Simulation summary

## WCr2PtP (space group P4/mmm)
MACE-MPA-0 (machine-learned potential) results
shear modulus (Hill average): 80.48 GPa
Young's modulus (Hill average): 205.9 GPa
highest zone-centre vibration of the computed cell: 639.4 cm⁻¹
Poisson's ratio (Hill average): 0.279

## monoclinic SrNiP6 (space group C2/m, No. 12)
PET-OMat-S (machine-learned potential) results
shear modulus (Hill average): 24.02 GPa
Young's modulus (Hill average): 61.14 GPa
Poisson's ratio (Hill average): 0.273
longitudinal speed of sound in a polycrystal: 4.771 km/s
transverse speed of sound in a polycrystal: 2.666 km/s
elastic Debye temperature: 323.4 K

## tetragonal Fe8Co (space group I4/mmm, No. 139)
EAM (force field) results
shear modulus (Hill average): 77.82 GPa
Young's modulus (Hill average): 203.1 GPa
elastic constant C11: 227.8 GPa
elastic constant C12: 146.7 GPa
elastic constant C13: 145.8 GPa
elastic constant C33: 226.9 GPa

## tetragonal BaRhIrSn2 (space group I-4m2, No. 119)
PET-OMAD-S (machine-learned potential) results
shear modulus (Hill average): 35.05 GPa
Young's modulus (Hill average): 91.17 GPa
elastic constant C11: 130.1 GPa
elastic constant C12: 57.17 GPa
elastic constant C13: 57.10 GPa
elastic constant C33: 92.79 GPa

## rhombohedral Mn5CoNi (space group R3m, No. 160)
PET-OMat-S (machine-learned potential) results
shear modulus (Hill average): 86.88 GPa
Young's modulus (Hill average): 203.9 GPa
elastic constant C11: 269.2 GPa
elastic constant C12: 52.40 GPa
elastic constant C13: 1.25 GPa
elastic constant C33: 289.8 GPa

## cubic LiNbIrTl (space group F-43m, No. 216)
PET-OMAD-S (machine-learned potential) results
shear modulus (Hill average): 44.65 GPa
Young's modulus (Hill average): 122.4 GPa
elastic constant C11: 187.7 GPa
elastic constant C12: 142.4 GPa
elastic constant C44: 70.19 GPa
Poisson's ratio (Hill average): 0.370

## trigonal SrAl2SnO6 (space group P-3m1, No. 164)
r2SCAN+D3(BJ) results
shear modulus (Hill average): 58.52 GPa
Young's modulus (Hill average): 156.5 GPa
elastic constant C11: 189.6 GPa
elastic constant C12: 110.8 GPa
elastic constant C13: 155.4 GPa

## orthorhombic NaLiSe (space group Cmme, No. 67)
MACE-MPA-0 (machine-learned potential) results
shear modulus (Hill average): 9.13 GPa
Young's modulus (Hill average): 24.42 GPa
Poisson's ratio (Hill average): 0.337
longitudinal speed of sound in a polycrystal: 4.038 km/s
transverse speed of sound in a polycrystal: 2.000 km/s
elastic Debye temperature: 224.4 K

## TaIrCuAl5 (space group P3m1)
PET-OMat-S (machine-learned potential) results
shear modulus (Hill average): 49.29 GPa
Young's modulus (Hill average): 131.2 GPa
elastic constant C11: 192.2 GPa
elastic constant C12: 96.66 GPa
elastic constant C13: 95.83 GPa
elastic constant C33: 206.1 GPa

## CrPt4Ni3 (space group I4/mmm)
PET-OMat-S (machine-learned potential) results
shear modulus (Hill average): 89.58 GPa
Young's modulus (Hill average): 235.4 GPa
elastic constant C11: 299.1 GPa
elastic constant C12: 174.2 GPa
elastic constant C13: 169.1 GPa
elastic constant C33: 278.0 GPa

## rhombohedral Ni5Cu3 (space group R-3m, No. 166)
SevenNet-0 (machine-learned potential) results
shear modulus (Hill average): 62.96 GPa
Young's modulus (Hill average): 169.4 GPa
elastic constant C11: 282.9 GPa
elastic constant C12: 142.4 GPa
elastic constant C13: 119.1 GPa
elastic constant C33: 317.1 GPa

## tetragonal Pu2Rh2In (space group P4/mbm, No. 127)
PET-OMat-S (machine-learned potential) results
shear modulus (Hill average): 27.64 GPa
Young's modulus (Hill average): 75.83 GPa
elastic constant C11: 136.3 GPa
elastic constant C12: 84.24 GPa
elastic constant C13: 83.92 GPa
elastic constant C33: 113.6 GPa